First-principles data

tetragonal La2N (No. 123)
functional: PBEsol
mass per unit volume: 6.967 g/cm³
average nearest-neighbour interatomic distance: 2.556 Å
a: 3.715 Å
cell length c: 5.040 Å
mean distance d_avg of the 6 nearest atoms from the N site: 2.591 Å

cubic Si4C3Ge (No. 215)
functional: r²SCAN
remark: without LO-TO splitting
highest phonon wavenumber at q = 0 (without LO–TO splitting): 665 cm⁻¹